When an unsupported (111) nanosheet comprising 10 cationic layers of orthorhombic Pca21-HfO2 (polar along c, each face carrying 4 H2O per 45 Å² cell, with 1 H⁺ fewer on the positive face and 1 more on the negative face) is calculated with r²SCAN+rVV10 (remark: not checked against measurements), the effective coordination number (ECN) in cation layer 1, counting from the positively polarised face is 6.8, the effective coordination number (ECN) in cation layer 2, counting from the positively polarised face is 6.8, the effective coordination number (ECN) in cation layer 3, counting from the positively polarised face is 6.8, the effective coordination number (ECN) in cation layer 4, counting from the positively polarised face is 6.8, the effective coordination number (ECN) in cation layer 5, counting from the positively polarised face is 6.8 and the effective coordination number (ECN) in cation layer 6, counting from the positively polarised face is 6.8.